Calculated properties

adsorbate-free Mo(110), band of the rock of CH3 bonded to N (the highest in wavenumber of 4 such; one mode per cell) at the reacting site before the step NMe2* + H* → HNMe2 (earlier: HNMe2 dissociates at a bond to H), supercell cross-section 1.1 nm² by r2SCAN+rVV10 -> share of the assigned vibration in the band 74 %
adsorbate-free W(110), band of the bend of CH bonded to two C and Ru (mixed with the C-C stretch of CH bonded to two C and Ru; the highest in wavenumber of 6 such; 2 modes per cell) at the reacting site after the step RuCp2 → Ru(C5H5)* + C5H5*, supercell cross-section 1.1 nm² by r2SCAN+rVV10 (remark: the product may have lower forms) -> share of the assigned vibration in the band 59 %
hydroxylated monoclinic HfO2(-111), with 2.3 terminal OH and 2.3 bridging OH per nm², band of the Hf-O stretch of OH bonded to Hf (mixed with the motion of the slab's own bonds; one mode per cell) at the reacting site before the step O-H* + Ru(EtCp)(dmpd) → O-Ru(EtCp)* + Hdmpd (dmpd = 2,4-dimethylpentadienyl), 1.3 nm² cell by r2SCAN+rVV10 (remark: less sure, as it couples to atoms that were held) -> share of the assigned vibration in the band 52 %
uncovered GaN(10-10), band of the rock of CH3 bonded to N (the highest in wavenumber of 3 such; one mode per cell) at the reacting site after the step SiMe3(NMe2) → SiMe3* + NMe2*, supercell cross-section 1.0 nm² by r2SCAN+rVV10 (remark: the product may have lower forms) -> share of the assigned vibration in the band 67 %
alpha-cristobalite SiO2 (101) surface carrying 4.9 × 10¹⁴ single silanols/cm², band of the rock of CH3 bonded to N (mixed with the antisymmetric N-C stretch of CH3 bonded to N; the lower in wavenumber of 2 such; 10 modes per cell) at the reacting site after the step Al-O-H* + Hf(NMe2)4 → Al-O-Hf(NMe2)3* + HNMe2 (earlier: AlMe3 monomer binds at O-H and loses Me as CH4, then H2O replaces the grafted group's Me with OH, releasing CH4 (twice)), supercell cross-section 1.6 nm² by r2SCAN+rVV10 (remark: the product may have lower forms) -> share of the assigned vibration in the band 75 %
Ir(111) with fcc-site O at one-quarter-monolayer coverage in a (2×2) arrangement, band of the bend of CH bonded to two C and Ir (mixed with the C-C stretch of CH bonded to two C and Ir; the 2nd highest in wavenumber of 6 such; one mode per cell) at the reacting site after the step RuCp2 → Ru(C5H5)* + C5H5*, supercell cross-section 1.0 nm² by r2SCAN+rVV10 (remark: the product may have lower forms) -> share of the assigned vibration in the band 54 %
InGaZnO4 (amorphous, surface OH: 6.9 nm⁻²), band of the rock of CH3 bonded to C (mixed with the C-C stretch of CH3 bonded to C; the highest in wavenumber of 3 such; one mode per cell) at the reacting site before the step O-H* + O-SiH2(NHtBu)* → (O)2SiH2* + tBuNH2 (earlier: SiH2(NHtBu)2 binds at O-H and loses NHtBu as tBuNH2), supercell cross-section 1.2 nm² by r2SCAN+rVV10 (remark: one small patch, and a learned potential made the glass) -> share of the assigned vibration in the band 51 %
AlN(10-10) with 1 ML NH2 atop surface Al and 1 ML H atop surface N (one per site), band of the wag of NH2 bonded to Al and Hf (mixed with the bend of NH bonded to three Al; one mode per cell) at the reacting site after the step N-H* + N-Hf(NH2)3* → (N)2Hf(NH2)2* + NH3 (earlier: HfCl4 binds at N-H and loses Cl as HCl, then NH3 replaces the grafted group's Cl with NH2, releasing HCl (three times)), supercell cross-section 0.9 nm² by r2SCAN+rVV10 (remark: the product may have lower forms) -> share of the assigned vibration in the band 74 %